With RPA@PBEsol, we obtain for Co$_3$SiGe$_2$ (P$\bar{3}$m1) (remark: doubtful: it includes the strain energy of another functional's geometry) a mixing enthalpy with respect to Pm$\bar{3}$m CoSi and Pm$\bar{3}$m CoGe of 4.261 meV per atom.